Formula & Symmetry & System & Method & Remark & Result \\
\hline
hcp Co & P63/mmc & (0001) surface, 13.9 Å film & LDA & - & net spin moment 1.57 μB/atom \\
SiSTe & P21/c & sheet, 1 layer & LDA & - & electron affinity χ 3.80 eV \\
Sr3Bi2 & P-3m1 & - & r²SCAN & - & calculated band-gap energy 0.68 eV \\
rhombohedral NiO$_3$Pt(11$\bar{2}$0) slab & R$\bar{3}$, No. 148 & 10.3 Å film & r²SCAN & not the ground state & average nearest-neighbor distance ⟨d$_{NN}$⟩ 1.952 Å; separation of the film's two opposite outermost atomic planes 9.568 Å; shortest interatomic contact 1.816 Å \\
orthorhombic B$_2$CY(100) slab & Pbam, No. 55 & 13.4 Å film & MS-B86bl & - & average DOS within approximately ±0.2 eV of the Fermi level 0.181 states/eV per atom \\
ZrCuGe & Pnma & (001) surface, 3.7 Å film & HSE & - & calculated band-gap energy 0.00 eV \\
tetragonal Pt$_2$ScSi$_2$ & P4/nmm, No. 129 & substitutional antimony impurity at the silicon site (SbSi) (4-fold site), 1 in 16 & GGA-PBEsol & - & ΔE$_{sub}$ 1.57 eV \\
tetragonal SeSiY$_2$ & P4/mmm, No. 123 & neutral interstitial boron atom ($\mathrm{B_{i}}$), 32-atom cell & MS-B86bl & - & average DOS within approximately ±0.4 eV of the Fermi level 0.260 states/eV per atom \\
orthorhombic GaIrLaY(010) slab & Amm2, No. 38 & 10.4 Å film & HISS & - & average DOS within approximately ±0.2 eV of the Fermi level 0.594 states/eV per atom \\
rhombohedral CrV$_4$(10$\bar{1}$1) slab & R$\bar{3}$m, No. 166 & 13.8 Å film & r²SCAN+rVV10 & - & WF 3.83 eV \\
InAl4AsSb4 & R3m & (11-20) surface, 4.3 Å film & MS1 & - & calculated minimum direct energy gap 1.889 eV \\
Ir3Ni & P-6m2 & neutral Ir vacancy (next to 12 Ir), 36-atom cell & HISS & - & average DOS within approximately ±0.4 eV of the Fermi level 0.776 states/eV per atom \\
hcp Al & P6$_3$/mmc, No. 194 & substitutional lithium (LiAl), 6.25% Li & HSE & - & average DOS within approximately ±0.4 eV of the Fermi level 0.362 states/eV per atom \\
orthorhombic C$_4$OTi$_5$(001) slab & Immm, No. 71 & 15.2 Å film & GGA-PBEsol & - & WF 3.61 eV \\
cubic K$_2$O$_6$SnTa & Fm$\bar{3}$m, No. 225 & substitutional antimony impurity at the tin site (SbSn), 1 in 4 & GGA-PBEsol & - & average DOS within approximately ±0.4 eV of the Fermi level 0.422 states/eV per atom \\
Ta2AlC & R3m & - & SevenNet-l3i5 (machine-learned potential) & - & volume 14.6 Å^3/atom \\
PbSb2O6-type MnO$_6$Sb$_2$ & - & neutral native manganese interstitial ($\mathrm{Mn_{i}}$), 27-atom cell, from the pure elements & HSE & doubtful: it includes the strain energy of another functional's geometry & formation energy 1.07 eV \\
Mg8SiSn3 & Pm-3m & (111) surface, 3.8 Å film & evGW0@r²SCAN & - & calculated band-gap energy 1.30 eV \\
trigonal In$_2$Se & P$\bar{3}$m1, No. 164 & - & HSE & doubtful: it includes the strain energy of another functional's geometry & formation enthalpy -0.33 eV/atom \\
trigonal C$_2$SiZr & P3m1, No. 156 & neutral missing carbon atom (VC) (4-fold site), 36-atom cell & GGA-PBEsol & doubtful & total magnetic moment per cell 0.442 μB; maximum site-projected spin moment 0.029 μB \\
tetragonal BeCd$_2$SeTe$_2$(100) slab & I$\bar{4}$m2, No. 119 & 8.5 Å film & rev-vdW-DF2 & - & IP 5.31 eV \\
tetragonal Ir$_4$Ti$_4$Zr$_5$ & I4/m, No. 87 & - & r²SCAN+SOC & doubtful: it includes the strain energy of another functional's geometry & formation enthalpy -0.72 eV/atom \\
VNbW2O10 & P4mm & neutral W interstitial, 28-atom cell & r²SCAN+rVV10 & - & total magnetic moment per cell 2 μB; maximum site-projected spin moment 0.712 μB \\
LaCN2F & - & (110) film, about 13 Å thick (on the ordered crystal's own axes), with Cl for the outermost F & r²SCAN & - & electron affinity χ 3.15 eV \\
Mo3ReSe8 & Imm2 & P substituting for Se (site 4 of 4), 1 in 16 & PET-OMat-S (machine-learned potential) & doubtful: it includes the strain energy of another functional's geometry & ΔE$_{sub}$ 0.12 eV \\
monoclinic Br$_6$ReTl$_2$ & C2/m, No. 12 & ultrathin sheet, 1 layer & rVV10 & not the ground state & formation enthalpy -0.73 eV/atom \\
Ir4Bi3AsS4 & R3 & - & r²SCAN & - & formation enthalpy -0.40 eV/atom \\
tetragonal Au$_2$Sn(110) slab & I4/mmm, No. 139 & 13.1 Å film & r²SCAN & - & average nearest-neighbor distance ⟨d$_{NN}$⟩ 2.786 Å; separation of the film's two opposite outermost atomic planes 10.72 Å; shortest interatomic contact 2.776 Å \\
hexagonal AgGdSi & P$\bar{6}$2m, No. 189 & - & GGA-PBEsol & - & formation enthalpy -0.65 eV/atom \\
triclinic ordered Ge$_{3.5}$Si$_{3.5}$C & P1, No. 1 & substitutional boron impurity at the carbon site (BC) (next to 4 Si), 1 in 4 & r²SCAN & - & ΔE$_{sub}$ -1.09 eV \\
tetragonal BeSiTe$_4$Tl$_2$ & I$\bar{4}$2m, No. 121 & - & PET-OMat-S (machine-learned potential) & without LO-TO splitting & highest phonon wavenumber at q = 0 (without LO–TO splitting) 434 cm-1 \\
trigonal CO$_2$Ti$_6$ & P$\bar{3}$1m, No. 162 & substitutional boron impurity at the oxygen site (BO), 1 in 6 & r²SCAN & - & average DOS within approximately ±0.4 eV of the Fermi level 0.771 states/eV per atom \\